Simulation summary

Compound & Symmetry & System & Functional & Remark & Result \\
\hline
BiSeCl & Pnma, no. 62 & - & r2SCAN+rVV10 & - & single-crystal elastic constant C11 24.3 GPa; single-crystal elastic constant C12 26.4 GPa; single-crystal elastic constant C13 18.7 GPa; single-crystal elastic constant C22 75.9 GPa; single-crystal elastic constant C23 17.9 GPa; single-crystal elastic constant C33 50.0 GPa \\
Sr-Ir-Cu-Sn compound Sr$_{2}$IrCu$_{3}$Sn$_{4}$ & P$\bar{4}$m2, no. 115 & 119Sn Mössbauer spectroscopy & r2SCAN meta-GGA & - & site-averaged isomer shift δ$_{IS}$ (CaSnO$_{3}$ or SnO$_{2}$ reference) 1.86 mm/s \\
Sc$_{2}$TeSe$_{2}$ & Immm, no. 71 & - & r2SCAN+rVV10 shifted to the HSE06 gap & - & refractive index along the a axis at 589 nm 4.19; refractive index n$_{b}$ at 589 nm 3.44; index of refraction along c at a wavelength of 589 nm 4.10 \\
Mg-Ag-Sn compound Mg$_{3}$AgSn$_{2}$ & P4/mmm, no. 123 & - & r2SCAN meta-GGA & - & reflectivity (450 nm) 78 %; reflectivity (550 nm) 80 %; reflectivity (633 nm) 81 %; reflectivity (650 nm) 82 % \\
Ag2CdGaF8 & P2/m & - & HSE06 hybrid DFT & - & computed band-gap energy 0.83 eV \\
BaScCr2O8 & P-3m1 & - & r2SCAN+U & - & bare Drude plasma energy 0.82 eV; lowest plasmon energy ħω_pl 0.81 eV; transparency window width above the plasmon energy 1.93 eV; solar energy absorption of an opaque layer 85 %; visible light transmittance of a 10 nm film 93 %; mean imaginary dielectric constant ε₂ due to interband transitions at wavelengths of 800 to 2500 nm 0.88 \\
Cs$_{2}$S$_{2}$O$_{7}$ & C2/c, no. 15 & - & r2SCAN meta-GGA & - & average partial charge on cesium by Bader partitioning 0.93 e; average partial charge on sulfur by Bader partitioning 3.96 e; average partial charge on oxygen by Bader partitioning -1.40 e \\
Sc-Ru compound Sc$_{6}$Ru$_{5}$ & Immm, no. 71 & - & r2SCAN meta-GGA & - & imaginary part of the interband dielectric function at 3 eV 16; imaginary part of the interband dielectric function at 5 eV 12 \\
cobalt manganese oxide CoMn$_{5}$O$_{12}$ & C2/m, no. 12 & - & HSE06 hybrid DFT & - & max abs(m) in Mn atomic spheres 2.69 μ_B; max abs(m) in Co atomic spheres 1.13 μ_B \\
Ni-Cu-Zn compound Ni$_{6}$CuZn & P$\bar{6}$m2, no. 187 & - & r2SCAN meta-GGA & - & imaginary part of the interband dielectric function at 0.5 eV 98; imaginary part of the interband dielectric function at 0.75 eV 64; imaginary part of the interband dielectric function at 1 eV 43; imaginary part of the interband dielectric function at 1.25 eV 28; imaginary part of the interband dielectric function at 1.5 eV 22; imaginary part of the interband dielectric function at 2 eV 18 \\
Pd-Pt-Au compound Pd$_{8}$Pt$_{3}$Au & P$\bar{1}$, no. 2 & - & r2SCAN meta-GGA & - & size of the spin moment per palladium atom with spin-orbit interaction included 0.20 μ_B; size of the spin moment per platinum atom with spin-orbit interaction included 0.27 μ_B; total spin magnetic moment with spin-orbit coupling 2.35 μB per formula unit \\
rubidium sodium indium bromide RbNaIn$_{2}$Br$_{6}$ & R3, no. 146 & - & r2SCAN+rVV10 & - & energy above hull (E$_{hull}$) 64 meV/atom; E$_{coh}$ per atom 2.89 eV per atom; D$_{calc}$ 3.96 g/cm³ \\
lithium neptunium nitride Li$_{3}$NpN$_{3}$ & Pm$\bar{3}$m, no. 221 & - & r2SCAN meta-GGA & - & η$_{Q}$(N) 0.00; magnitude of e²qQ/h at the N site 0.217 MHz; highest zero-field quadrupole resonance frequency of the N nuclei 0.163 MHz \\
cesium sodium manganese bromide Cs$_{2}$NaMnBr$_{6}$ & P$\bar{3}$m1, no. 164 & - & r2SCAN+U+rVV10 & - & saturation magnetisation μ_0M_s 0.14 T; electron spin polarisation at ε$_{F}$ 100 % \\
sodium samarium telluride NaSmTe$_{2}$ & R$\bar{3}$m, no. 166 & - & r2SCAN+rVV10 & - & energy separation ΔE to the next valence band 0.00 eV \\
metavariscite-type InPO$_{4}$·2H$_{2}$O & - & - & r2SCAN meta-GGA & - & m$_{h}$* (2° from a) 7.4 mₑ; m$_{h}$* along b 24 mₑ; hole effective mass at 2° from the normal to the ab plane 37 mₑ \\
ScSnF7 & P21 & - & r2SCAN meta-GGA & - & Pugh's ratio B/G 1.02; longitudinal sound velocity v$_{L}$ 4.68 km s⁻¹; transverse sound velocity 3.05 km s⁻¹; v$_{m}$ 3.34 km s⁻¹; θ$_{D}$ 421 K; amorphous limit of the lattice thermal conductivity 1.1 W m-1 K-1 \\
yttrium silver indium oxide Y$_{4}$AgInO & Cmcm, no. 63 & - & r2SCAN meta-GGA & - & localised surface plasmon Q factor (−ε$_{1}$/ε$_{2}$) for 633 nm light 0.13; solar energy absorption of an opaque layer 46 %; visible light transmittance of a 10 nm film 29 %; width of the hyperbolic region 0.00 eV; mean imaginary dielectric constant ε₂ due to interband transitions at wavelengths of 800 to 2500 nm 31 \\
Rh-Ir-Pt compound Rh$_{2}$IrPt$_{9}$ & P4/mmm, no. 123 & - & r2SCAN meta-GGA & - & saturation magnetisation μ_0M_s 0.11 T; electron spin polarisation at ε$_{F}$ 5 % \\
Mg-Au-Al compound Mg$_{2}$AuAl$_{3}$ & P6$_{3}$/mmc, no. 194 & - & r2SCAN meta-GGA & - & imaginary part of the interband dielectric function at 3 eV 16; imaginary part of the interband dielectric function at 5 eV 3.3 \\
Ta-W compound Ta$_{4}$W$_{3}$ & R$\bar{3}$m, no. 166 & - & r2SCAN meta-GGA & - & absorption cross section per particle volume (C$_{abs}$/V) for a small sphere immersed in water, 400 to 700 nm 13 μm²/μm³; absorption cross section per particle volume (C$_{abs}$/V) for a small sphere immersed in water, 700 to 1350 nm 5.6 μm²/μm³ \\
LiCl$_{2}$F$_{8}$ & C2/c, no. 15 & - & r2SCAN+rVV10 & - & EFG tensor eigenvalue V$_{zz}$ for Li 0.09 ×10²¹ V/m²; η$_{Q}$(Li) 0.63; magnitude of e²qQ/h at the Li site 0.089 MHz; highest zero-field quadrupole resonance frequency of the Li nuclei 0.047 MHz; EFG tensor eigenvalue V$_{zz}$ for Cl -60.8 ×10²¹ V/m²; η$_{Q}$(Cl) 0.02 \\
Bi7Ta3O18 & C2/m & - & r2SCAN meta-GGA & - & m$_{e}$* 2.40 mₑ \\
Pt-In compound PtIn$_{4}$ & I4/mmm, no. 139 & - & r2SCAN meta-GGA & - & computed SOC-corrected band gap 0.00 eV \\
SmPS & Pnma & - & r2SCAN meta-GGA & 4f levels left out & energy above hull (E$_{hull}$) 0.0 meV/atom; D$_{calc}$ 5.58 g/cm³ \\
lanthanum ruthenium germanide La$_{2}$RuGe & P2$_{1}$/m, no. 11 & - & r2SCAN meta-GGA & - & atomic volume 25.6 Å³ per atom \\
sodium lead hafnium oxide Na$_{2}$PbHf$_{3}$O$_{8}$ & R3m, no. 160 & - & r2SCAN meta-GGA & - & electron eff. mass (ab plane) 1.9 mₑ; electron m* (∥ c) 1.7 mₑ \\
Mn3Pt4Al & I4/mmm & - & r2SCAN meta-GGA & - & N(E$_{F}$) including spin-orbit coupling 0.19 per eV per atom; SOC-corrected cohesive energy 5.04 eV per atom \\
Ba8Bi3Sb2 & Cmmm & - & r2SCAN+rVV10 & - & average Bader volume of Ba 34.6 Å^3; average Bader volume of Bi 60.0 Å^3; average Bader volume of Sb 69.6 Å^3 \\
Ag2MgAlS4 & I-4 & - & r2SCAN meta-GGA & - & atomic volume 22.1 Å³ per atom \\
hafnium manganese boride Hf$_{2}$MnB$_{2}$ & P4/mbm, no. 127 & - & r2SCAN meta-GGA & - & absorption cross section per particle volume (C$_{abs}$/V) for a small sphere immersed in water, 400 to 700 nm 10 μm²/μm³; absorption cross section per particle volume (C$_{abs}$/V) for a small sphere immersed in water, 700 to 1350 nm 5.4 μm²/μm³ \\
Ti6Nb3Pd & P21/m & - & r2SCAN meta-GGA & - & minimum Ti–Pd interatomic distance 2.72 angstrom; minimum Ti–Nb interatomic distance 2.74 angstrom; shortest Ti–Ti bond length 2.79 angstrom \\